According to r2SCAN meta-GGA, NiAs-type NbS [P6_3/mmc, No. 194] has a near-Fermi-level density of states (DOS, window half-width ≈ 0.4 eV) of 0.607 states/eV per atom.
According to HSE06 hybrid DFT, a neutral Au-on-Ca antisite in Ca2AuGa [P4/mmm] (32-atom cell) has a near-Fermi-level density of states (DOS, window half-width ≈ 0.4 eV) of 0.428 states/eV per atom.
According to r2SCAN meta-GGA, a neutral vacancy on the S sublattice (VS) in tetragonal ordered CuS0.5Te0.5 [I-42d, No. 122] (32-atom simulation cell) has a near-Fermi-level density of states (DOS, window half-width ≈ 0.4 eV) of 0.620 states/eV per atom.
According to optPBE-vdW, Ga substituting for Ge (site 2 of 5) in Sn6Ge5Si [P3m1] (1 in 15) has a near-Fermi-level density of states (DOS, window half-width ≈ 0.4 eV) of 0.134 states/eV per atom.
At the r²SCAN+rVV10 level, a Fe-on-Rh substitution (FeRh) in cubic Rh2CuGe [Fm-3m, No. 225] (substituted fraction x = 1/16) (remark: doubtful) shows a near-Fermi-level density of states (DOS, window half-width ≈ 0.4 eV) of 0.392 states/eV per atom.
At the HSE06 hybrid DFT level, tetragonal Cr2Rh3 [I4/mmm, No. 139] shows a near-Fermi-level density of states (DOS, window half-width ≈ 0.4 eV) of 0.663 states/eV per atom.
At the SCAN level, a neutral C interstitial in ZrRh6Ge4 [P-6m2] (33-atom cell) shows a near-Fermi-level density of states (DOS, window half-width ≈ 0.4 eV) of 0.423 states/eV per atom.
At the GGA-PBEsol level, a neutral vacancy on the Co sublattice (VCo) (site 2 of 3) in tetragonal Fe11Co5 [P4/mmm, No. 123] (32-atom simulation cell) shows a near-Fermi-level density of states (DOS, window half-width ≈ 0.4 eV) of 0.710 states/eV per atom, a spin polarization ratio near the Fermi energy of -5.28 %, a total magnetic moment per cell of 70.46 Bohr magnetons and a largest local magnetic moment (spin contribution) of 2.693 Bohr magnetons.
At the r2SCAN meta-GGA level, a Cd-on-Cu substitution (CdCu) (site 2 of 3) in orthorhombic Cu2O3 [Cmmm, No. 65] (substituted fraction x = 1/12) shows a near-Fermi-level density of states (DOS, window half-width ≈ 0.4 eV) of 0.432 states/eV per atom, a spin polarization ratio near the Fermi energy of -17.68 %, a total magnetic moment per cell of 5.279 Bohr magnetons and a largest local magnetic moment (spin contribution) of 0.474 Bohr magnetons.
At the GGA-PBEsol level, triclinic Co4Pt5Ni4 [P-1, No. 2] shows a near-Fermi-level density of states (DOS, window half-width ≈ 0.4 eV) of 1.198 states/eV per atom, a spin polarization ratio near the Fermi energy of -54.11 % and a largest local magnetic moment (spin contribution) of 1.864 Bohr magnetons.
According to DFT-LDA, neutral Si on the Pt site (SiPt) in cubic CoPtSi [F-43m, No. 216] (24-atom simulation cell) has a near-Fermi-level density of states (DOS, window half-width ≈ 0.4 eV) of 0.433 states/eV per atom.
At the optB86b-vdW level, monoclinic SnGe11 [Pm, No. 6] shows a near-Fermi-level density of states (DOS, window half-width ≈ 0.4 eV) of 0.066 states/eV per atom.
According to r2SCAN meta-GGA, a Pt-on-Rh substitution (PtRh) (next to 8 Al and 6 Ni) in tetragonal RhNiAl2 [P4/mmm, No. 123] (doped with 16.7% platinum) has a near-Fermi-level density of states (DOS, window half-width ≈ 0.4 eV) of 0.502 states/eV per atom.
According to HISS, a Si-on-In substitution (SiIn) in CsCl-type RhIn [Pm-3m, No. 221] (doped with 3.7% silicon) has a near-Fermi-level density of states (DOS, window half-width ≈ 0.4 eV) of 0.406 states/eV per atom.
According to DFT-LDA, Sn substituting for Ga in V3GaC2 [P63/mmc] (1 in 8) has a near-Fermi-level density of states (DOS, window half-width ≈ 0.4 eV) of 0.591 states/eV per atom.
At the HSE06 hybrid DFT level, a Cu-on-Ni substitution (CuNi) in cubic RhPdNiAl [F-43m, No. 216] (substituted fraction x = 1/8) (remark: doubtful: the run may have ended in a false, metastable or unconverged electronic or spin state) shows a near-Fermi-level density of states (DOS, window half-width ≈ 0.4 eV) of 0.296 states/eV per atom, a spin polarization ratio near the Fermi energy of -44.77 %, a total magnetic moment per cell of 10.4 Bohr magnetons and a largest local magnetic moment (spin contribution) of 1.368 Bohr magnetons.
At the GGA-PBEsol level, monoclinic HfPtSi [P2_1/m, No. 11] shows a near-Fermi-level density of states (DOS, window half-width ≈ 0.4 eV) of 0.279 states/eV per atom.
At the mBEEF level, a neutral P interstitial in YbP [Fm-3m] (32-atom cell) shows a near-Fermi-level density of states (DOS, window half-width ≈ 0.4 eV) of 0.259 states/eV per atom.
According to HSE06 hybrid DFT, La4AsTe3 [I4/mmm] has a near-Fermi-level density of states (DOS, window half-width ≈ 0.4 eV) of 0.429 states/eV per atom, an arithmetic mean of the Voigt and Reuss shear moduli of 30.61 GPa, a modulus of elasticity (Hill average) of 78.72 GPa, a C11 of 155.1 GPa, a C12 of 17.04 GPa and a C13 of 15.63 GPa.
At the MS1 level, La substituting for Sc (9-fold site) in Sc6Ru5Sn [C2/m] (1 in 12) shows a near-Fermi-level density of states (DOS, window half-width ≈ 0.4 eV) of 0.428 states/eV per atom.
According to DFT-LDA, PdAl2 [Fm-3m] (remark: doubtful) has a near-Fermi-level density of states (DOS, window half-width ≈ 0.4 eV) of 0.347 states/eV per atom.
At the HSE06 hybrid DFT level, a Hf-on-Zr substitution (HfZr) (site 1 of 2) in monoclinic Zr3N2 [C2/m, No. 12] (substituted fraction x = 1/21) shows a near-Fermi-level density of states (DOS, window half-width ≈ 0.4 eV) of 0.327 states/eV per atom.
According to OFR2, tetragonal WPt6In [P4/mmm, No. 123] has a near-Fermi-level density of states (DOS, window half-width ≈ 0.4 eV) of 0.647 states/eV per atom.
According to GGA-PBEsol, an As substitutional (AsCo) in hcp Co (substituted fraction x = 1/36) has a near-Fermi-level density of states (DOS, window half-width ≈ 0.4 eV) of 0.991 states/eV per atom, a spin polarization ratio near the Fermi energy of -42.84 % and a largest local magnetic moment (spin contribution) of 1.673 Bohr magnetons.
At the HSE03 level, a Hg-on-Al substitution (HgAl) in cubic Cu4Al [P2_13, No. 198] (substituted fraction x = 1/8) shows a near-Fermi-level density of states (DOS, window half-width ≈ 0.4 eV) of 0.245 states/eV per atom.
According to GGA-PBEsol, V substituting for Ti in Ti2C [I41/amd] (1 in 16) has a near-Fermi-level density of states (DOS, window half-width ≈ 0.4 eV) of 0.553 states/eV per atom.
At the rVV10 level, a Sb-on-Sn substitution (SbSn) (site 1 of 3) in monoclinic Sn5Te6 [C2/m, No. 12] (substituted fraction x = 1/15) shows a near-Fermi-level density of states (DOS, window half-width ≈ 0.4 eV) of 0.498 states/eV per atom.
According to GGA-PBEsol, a Ba-on-Sr substitution (BaSr) (8-fold site) in orthorhombic Sr3PdP4 [Immm, No. 71] (substituted fraction x = 1/12) has a near-Fermi-level density of states (DOS, window half-width ≈ 0.4 eV) of 0.302 states/eV per atom.
According to r2SCAN meta-GGA, Co2Pt2Ni3 [C2/m] has a near-Fermi-level density of states (DOS, window half-width ≈ 0.4 eV) of 0.894 states/eV per atom, a spin polarization ratio near the Fermi energy of -68.84 % and a largest local magnetic moment (spin contribution) of 2.081 Bohr magnetons.
At the GGA-PBEsol level, a N-on-O substitution (NO) (next to 1 Co and 1 Mn) in tetragonal Sr2LaCoMnO7 [I4mm, No. 107] (substituted fraction x = 1/28) shows a near-Fermi-level density of states (DOS, window half-width ≈ 0.4 eV) of 0.317 states/eV per atom, a spin polarization ratio near the Fermi energy of -32.30 % and a largest local magnetic moment (spin contribution) of 2.594 Bohr magnetons.
At the TASK level, a neutral vacancy on the Pt sublattice (VPt) (4-fold site) in tetragonal Sr2Pt3PdAl4 [P-4m2, No. 115] (30-atom simulation cell) shows a near-Fermi-level density of states (DOS, window half-width ≈ 0.4 eV) of 0.402 states/eV per atom.
According to HSE06 hybrid DFT, a neutral vacancy on the O sublattice (VO) (site 3 of 3) in tetragonal Ba3Ta2O7 [I4/mmm, No. 139] (24-atom simulation cell) has a near-Fermi-level density of states (DOS, window half-width ≈ 0.4 eV) of 0.285 states/eV per atom.